DFT results

| Crystal | Space group | Functional | Result |
|---|---|---|---|
| TiWCu | P4/nmm, tetragonal | PET-OMat-S (machine-learned potential) | elastic constant C44 83.58 GPa; Poisson's ratio (Hill average) 0.304; longitudinal speed of sound in a polycrystal 5.064 km/s; transverse speed of sound in a polycrystal 2.688 km/s; elastic Debye temperature 364.3 K |
| Ga5P4As | I-4m2 | PET-OMAD-S (machine-learned potential) | elastic constant C44 57.17 GPa; Poisson's ratio (Hill average) 0.256; Vickers hardness (empirical estimate) 6.614 GPa; longitudinal speed of sound in a polycrystal 5.504 km/s; transverse speed of sound in a polycrystal 3.151 km/s; elastic Debye temperature 380.2 K |
| In3GaAl2As6 | P3m1, trigonal | MACE-MPA-0 (machine-learned potential) | elastic constant C44 20.64 GPa; Poisson's ratio (Hill average) 0.318; Vickers hardness (empirical estimate) 3.617 GPa; longitudinal speed of sound in a polycrystal 4.325 km/s; transverse speed of sound in a polycrystal 2.234 km/s; elastic Debye temperature 249.9 K |
| Hf2Ta3WC6 | P-3m1 | SevenNet-l3i5 (machine-learned potential) | elastic constant C44 161.5 GPa; Poisson's ratio (Hill average) 0.301; longitudinal speed of sound in a polycrystal 5.968 km/s; transverse speed of sound in a polycrystal 3.186 km/s; elastic Debye temperature 468.6 K |
| Ba2CaSe3 | P-3m1, trigonal | PET-OMAD-S (machine-learned potential) | elastic constant C44 33.83 GPa; Poisson's ratio (Hill average) 0.254; longitudinal speed of sound in a polycrystal 3.934 km/s; transverse speed of sound in a polycrystal 2.260 km/s; elastic Debye temperature 236.0 K |
| Li2HgSiTe4 | I-42m | PET-OMat-S (machine-learned potential) | elastic constant C44 12.15 GPa; Poisson's ratio (Hill average) 0.293; longitudinal speed of sound in a polycrystal 2.879 km/s; transverse speed of sound in a polycrystal 1.558 km/s; elastic Debye temperature 164.3 K |
| OsPdBi | F-43m, cubic | HSE06 | elastic constant C44 43.22 GPa; Poisson's ratio (Hill average) 0.392; longitudinal speed of sound in a polycrystal 3.805 km/s; transverse speed of sound in a polycrystal 1.603 km/s; elastic Debye temperature 199.2 K |
| MgBePH | P3m1 | PBEsol | elastic constant C44 42.67 GPa; Poisson's ratio (Hill average) 0.233; longitudinal speed of sound in a polycrystal 7.680 km/s; transverse speed of sound in a polycrystal 4.530 km/s; elastic Debye temperature 656.7 K |
| MoTaNb2C2 | P3m1, trigonal | PET-OMAD-S (machine-learned potential) | elastic constant C44 49.86 GPa; Poisson's ratio (Hill average) 0.334; longitudinal speed of sound in a polycrystal 5.696 km/s; transverse speed of sound in a polycrystal 2.843 km/s; elastic Debye temperature 400.4 K |
| ScNiSn | F-43m, cubic | HSE06 | elastic constant C44 32.58 GPa; Poisson's ratio (Hill average) 0.321; longitudinal speed of sound in a polycrystal 4.987 km/s; transverse speed of sound in a polycrystal 2.562 km/s; elastic Debye temperature 319.0 K |
| Li4PbSb2 | R-3m, rhombohedral | PET-MAD-S 1.6 (machine-learned potential) | elastic constant C44 18.79 GPa; Poisson's ratio (Hill average) 0.237; longitudinal speed of sound in a polycrystal 3.454 km/s; transverse speed of sound in a polycrystal 2.028 km/s; elastic Debye temperature 237.5 K |
| Cd6STe5 | P-3m1, trigonal | MACE-MPA-0 (machine-learned potential) | elastic constant C44 18.97 GPa; Poisson's ratio (Hill average) 0.336; longitudinal speed of sound in a polycrystal 3.160 km/s; transverse speed of sound in a polycrystal 1.572 km/s; elastic Debye temperature 173.8 K |